Formula & Space group & System & Theory & Remark & Axial ⁹¹Zr hyperfine coupling b (A∥ = a + 2b) [MHz] \\
\hline
monoclinic zirconium(IV) oxide & - & v_Zr-v_O pair, charge -1, spin 1/2, on the O site with 3 Zr at a mean 2.09 Å, about C1 symmetry, nucleus: Zr with 7 O at 2.02 to 2.29 Å, 2.15 Å from the atom with the most spin & r2SCAN on HSE06 geometries & this charge is never the stable one; the isotropic part lacks core polarization; in a test radical the isotropic part was over 25% off the all-electron value & 0.79 \\
hafnium zirconate (HfZrO4) & Pc & point defect Al_Zr, polar orthorhombic phase, Hf and Zr in alternate (001) planes, charge 0, spin 1/2, about C1 symmetry, nucleus: Zr with 7 O at 2.00 to 2.47 Å, 2.47 Å from the atom with the most spin & DD-PBE0 on HSE06 geometries & a lower, rearranged state exists; the isotropic part lacks core polarization & -0.22 \\